Compound & Space group & Theory & Remark & Result \\
\hline
BiCo4Mn4Sb3 & P-43m & PET-OMat-S (machine-learned potential) & without LO-TO splitting & top zone-centre optical mode 238 cm^-1 \\
BrLaO2Pb & I4mm & HSE06 & - & computed smallest direct gap 4.191 eV \\